Al3 Ga28 In1 O48 (P1, no. 1) by r2SCANh -> volume 10 Å³/atom
In4 S9 Sb2 (P21/m, no. 11) by r2SCAN+rVV10 -> magnetic moment 0.0 μB/atom
Hf1 Mo2 (P63/mmc, no. 194) by r²SCAN -> magnetic moment 0.0 μB/atom
Cu2MgSnSe4 (I-4) by HSE06 -> theoretical least direct gap 0.97 eV
Na6 Pb2 Pd1 (0001) (R-3m, no. 166) by r²SCAN -> work function 2.6 eV
As1 Be1 P1 Sn1 (Cc, no. 9), Ga substitutional on Sn by the study of a defect (r2SCAN, against HSE06's band edges) -> defect's formation energy in mid-gap, under the growth that favours it 0.06 eV
V6O11 (P-1) by r2SCAN+U+rVV10 -> theoretical band gap 0.3 eV
BaC2O2N4·3H2O (P21/c) by HSE06 -> theoretical band gap 5.9 eV
Al31 Ge16 S16 Sb1 (P2, no. 3) by an optimally tuned hybrid (PBE-based) -> tuned share of exact exchange at short range 29.6 %, spread of the Wannier function that it's tuned on 3.87 Å²
In6 S2 Se3 (R-3m, no. 166) by r2SCAN+rVV10 -> volume 25 Å³/atom
Cr2 Rh3 (I4/mmm, no. 139) by r²SCAN -> largest atomic moment 2.74 μB, magnetisation 0.00 T, size of the spin polarisation at Fermi level 0.00 %, lead of parallel spins over the best other order -235 meV per magnetic atom
Ca4 O5 Zn1 (I4, no. 79) by DD-RSH-CAM with spin-orbit coupling -> theoretical excess of the least direct gap over the band gap by DD-RSH-CAM 0.01 eV